{"formula": "Ga2AuAgSe4", "sg": "No. 82", "case": "magnesium atom occupying a silver lattice site, 1 out of 5", "xc": "DFT-PBEsol", "substitution energy [eV]": -1.20}
{"formula": "Mo3TaTi", "sg": "No. 42", "xc": "DFT-r2SCAN", "calculated band-gap energy [eV]": 0.00}